Calculated properties

Crystal  Space group  Theory  Result
BiNiO3  R-3  r²SCAN+U  avg. Bader charge (Bi) 2.11 e; avg. Bader charge (Ni) 1.36 e; avg. Bader charge (O) -1.15 e
monoclinic F8Ra2Tc  C2/m, no. 12  r²SCAN  avg. Bader charge (Ra) 1.79 e; avg. Bader charge (Tc) 2.43 e; avg. Bader charge (F) -0.75 e
tetragonal LaPd2Sc2  I4/mmm, no. 139  r²SCAN  avg. Bader charge (La) 1.34 e; avg. Bader charge (Sc) 1.37 e; avg. Bader charge (Pd) -2.03 e
BaAl2Si3O4N4  Cmc21  r²SCAN  avg. Bader charge (Ba) 1.67 e; avg. Bader charge (Al) 2.55 e; avg. Bader charge (Si) 3.23 e; avg. Bader charge (O) -1.70 e; avg. Bader charge (N) -2.41 e
hexagonal Dy3GaNiS7  P6_3, no. 173  r²SCAN  avg. Bader charge (Dy) 1.99 e; avg. Bader charge (Ni) 0.81 e; avg. Bader charge (Ga) 1.32 e; avg. Bader charge (S) -1.16 e
triclinic InPd3Pt  P-1, no. 2  r²SCAN  avg. Bader charge (Pd) -0.17 e; avg. Bader charge (Pt) -0.42 e; avg. Bader charge (In) 0.92 e
triclinic Cu2MnO8P2  P1, no. 1  r²SCAN+U  avg. Bader charge (Cu) 1.30 e; avg. Bader charge (Mn) 1.61 e; avg. Bader charge (P) 3.87 e; avg. Bader charge (O) -1.49 e
cubic perovskite barium plutonate  -  r²SCAN+U  avg. Bader charge (Ba) 1.60 e; avg. Bader charge (Pu) 2.39 e; avg. Bader charge (O) -1.33 e
orthorhombic NdPdSn  Pnma, no. 62  r²SCAN  avg. Bader charge (Nd) 1.53 e; avg. Bader charge (Pd) -1.11 e; avg. Bader charge (Sn) -0.42 e
ZrVAs  I4/mmm  r²SCAN  avg. Bader charge (Zr) 1.32 e; avg. Bader charge (V) 0.51 e; avg. Bader charge (As) -1.83 e
monoclinic C16H19NO4  P2_1, no. 4  r²SCAN+rVV10  avg. Bader charge (C) 0.22 e; avg. Bader charge (H) 0.07 e; avg. Bader charge (O) -1.08 e; avg. Bader charge (N) -0.64 e
double perovskite IrLa2NaO6  -  r²SCAN  avg. Bader charge (Na) 0.86 e; avg. Bader charge (La) 2.17 e; avg. Bader charge (Ir) 1.99 e; avg. Bader charge (O) -1.20 e